{"compound": "alpha-PbO2-type CaCl2", "method": "r2SCAN+rVV10", "hole mass (along a) [m_e]": 1.8, "hole mass (along c) [m_e]": 7.3, "hole mass (along b) [m_e]": 8.6}
{"compound": "monoclinic B2S3", "space_group": "Cc", "method": "r2SCAN", "hole mass (at 12° from the normal to the ab plane) [m_e]": 0.53, "hole mass (at 12° from a) [m_e]": 1.6, "hole mass (along b) [m_e]": 3.2}
{"compound": "hexagonal Mg3MnN3", "space_group": "P63/mmc", "method": "r2SCAN", "hole mass (along c) [m_e]": 0.19}
{"compound": "Mg7(HAsO4)4(AsO4)2", "space_group": "P-1", "method": "r2SCAN", "hole mass (at 21° from [101]) [m_e]": 2.2, "hole mass (along [10−1]) [m_e]": 4.6}